First-principles data

At the r²SCAN level, Mn-for-Cu substitution at the (211) twin boundary in θ-CuAl₂ (Cu-site substitution, d = 2.8 Å from the GB plane, GB area per solute 0.74 nm²) (remark: not checked against measurements) shows an impurity segregation energy with respect to a substitutional lattice site in bulk CuAl₂ (negative if bound) of -0.15 eV. At the r²SCAN level, Si substituting for Cu at the coincidence interface of Al-terminated θ-CuAl2(001) with O-terminated α-quartz SiO2(0001) (Cu replaced by a solute atom 2.3 Å from the interface, coverage one solute per 1.08 nm², 3 and 5 surface cells matched, relative rotation 15°, SiO₂ strained 3.5% and -0.4%) (remark: not checked against measurements; an idealized interface, with no sites tried inside the SiO2; the partner has distorted) shows an impurity segregation energy with respect to a substitutional lattice site in bulk CuAl₂ (negative if bound) of -0.22 eV. At the RPBE level, S substituting for Al at the metastable form of the coincidence interface of Al-terminated θ-CuAl2(001) with Ta-terminated WC-type TaN(0001) (one solute per 1.08 nm² of interface, lattice-matched at 3:15 surface cells with a 15° twist, mismatch strain of 0.1% and -3.7% taken up by TaN) (remark: not checked against measurements; an idealized interface, with no sites tried inside the TaN; the clean interface may be only metastable) shows an energy of the solute at its most stable segregation site minus that on a substitutional site in bulk CuAl₂ of -0.92 eV.